Calculated properties

strained cells' levels (r2SCAN, without spin-orbit coupling) predicts that SiTeS in P2_1/c has an electrons' deformation potential of 0.9 eV. strained cells' levels (r2SCAN, without spin-orbit coupling) predicts that NaZn(SO4)F in C2/c has an electrons' deformation potential of 6.2 eV.